Computed values

At the PBEsol on HSE06 geometries level, the model's 20 Zr atoms bonded to seven O in the amorphous ZrO2 in a stack of amorphous ZrO₂/amorphous Al₂O₃ heterostructure (remark: atoms' shifts narrowly missed their lab check; one small model of the interface) shows a mean initial-state Zr 3d binding-energy shift (relative to the mean line inside the amorphous ZrO2) of 0.12 eV, a lowest initial-state Zr 3d binding-energy shift (relative to the mean line inside the amorphous ZrO2) of -0.17 eV and a highest initial-state Zr 3d binding-energy shift (relative to the mean line inside the amorphous ZrO2) of 0.79 eV.
At the PBEsol on HSE06 geometries level, the model's 2 Zr atoms bonded to five O in the amorphous ZrO2 in a stack of ZrO₂/SiO₂ gate stack on Si(001) (remark: atoms' shifts narrowly missed their lab check; one small model of the interface) shows a mean initial-state Zr 3d binding-energy shift (relative to the mean line inside the amorphous ZrO2) of 0.11 eV, a lowest initial-state Zr 3d binding-energy shift (relative to the mean line inside the amorphous ZrO2) of -0.16 eV and a highest initial-state Zr 3d binding-energy shift (relative to the mean line inside the amorphous ZrO2) of 0.39 eV.
According to PBEsol on r2SCAN geometries, the model's 2 Zr atoms bonded to five O and two Pt in the amorphous ZrO2 in a stack of amorphous ZrO2 between Pt(111) electrodes (remark: atoms' shifts narrowly missed their lab check; one small model of the interface; the shift's zero is unsure by a few tenths of an eV) has a mean initial-state Zr 3d binding-energy shift (relative to the mean line 3 to 5.5 Å from the metal in the amorphous ZrO2) of 0.03 eV, a lowest initial-state Zr 3d binding-energy shift (relative to the mean line 3 to 5.5 Å from the metal in the amorphous ZrO2) of -0.11 eV and a highest initial-state Zr 3d binding-energy shift (relative to the mean line 3 to 5.5 Å from the metal in the amorphous ZrO2) of 0.17 eV.